DFT results

Compound & Space group & Case & Method & Remark & Result \\
\hline
Cu & Fm-3m & Ni-F pair (Ni on Cu's site and F on Cu's site), 108-site supercell, 3.00 Å apart, on lattice sites 2.53 Å apart, sharing no host neighbours & DFT-r2SCAN & this method missed its lab check on indium's pairs in Cu and Ag & binding energy (positive if they attract) -0.113 eV \\
Ru & P6_3/mmc, hexagonal & pair of substitutional copper (replacing ruthenium) and interstitial carbon atoms, supercell with 96 lattice sites & RPBE on rescaled r2SCAN geometries & not checked against measurements & binding energy (of the most stable configuration found, positive if they attract) 0.149 eV \\
Mo & Im-3m & Al-S pair (Al on Mo's site and S on Mo's site), 108-site supercell, 4.62 Å apart, on lattice sites 4.46 Å apart, sharing 2 host neighbours & PBEsol on rescaled r2SCAN geometries & the same calculation in r2SCAN missed its lab check on indium's pairs in Cu and Ag; may not be converged with the k-mesh & binding energy (positive if they attract) -0.001 eV \\